Simulation summary

When the reaction Ge-O + CH3OH → Ge-OCH3 + H-O of one molecule with one Ge-O bond in non-crystalline GeO2 (product structure from scission of a representative 1.76 Å bond in a 126° Ge–O–Ge bridge, target Ge originally bound to 4 O, departing O to 2 Ge) is calculated with r2SCAN+rVV10 (remark: a learned potential made the glass; the attacked bond doesn't fully break), the QTAIM charge of the attacked Ge center is 2.49 e, the net Bader charge on the departing O is -1.27 e, the atoms-in-molecules (AIM) net charge of the molecule's oxygen is -1.17 e and the Bader effective charge of the H atom that undergoes transfer is 0.67 e.

We ran r2SCAN+rVV10 on the reaction Ge-Ge + H2 → Ge-H + H-Ge of one molecule with one Ge-Ge bond in non-crystalline GeSe (at one 2.72 Å bond picked as typical, with the attacked Ge bonded to 2 Se and 1 Ge, and the leaving Ge to 2 Se and 2 Ge at angles of 114°, 115° and 127° to the bond, before the molecule comes) (remark: a learned potential made the glass) and found that its QTAIM charge of the attacked Ge center is 0.58 e and its net Bader charge on the departing Ge is 0.46 e.

When the reaction Ge-Se + NH3 → Ge-NH2 + H-Se of one molecule with one Ge-Se bond in non-crystalline GeSe2 (at a representative 2.35 Å Ge–Se bond, attacked Ge coordinated by 4 Se, leaving Se by 2 Ge, Ge–Se–Ge angle 107°, before adsorption of the molecule) is calculated with r2SCAN+rVV10 (remark: a learned potential made the glass), the QTAIM charge of the attacked Ge center is 0.99 e and the net Bader charge on the departing Se is -0.47 e.